DFT results

Calculations on GeSiO4 (space group P21) (at 2 GPa) with r2SCAN meta-GGA yield an average electron effective mass of 0.52 m_0.

Calculations on Sc$_2$Ge$_2$S$_5$ (space group #164) with rVV10 yield an average electron effective mass of 0.38 m_0.